Calculated properties

F on O's site in a stack of monoclinic HfO2(010) between TiN(001) electrodes with 3.7 more O per nm², at interface 1, 2.0 Å away from the last atomic plane of the electrode, bonded to 2×Hf and 1×Ti, 9.4×10¹³ cm⁻² by GGA-PBEsol (remark: one site in one model; only its sign was checked against measurements) -> electron injection barrier shift (positive = EWF increase) -0.13 eV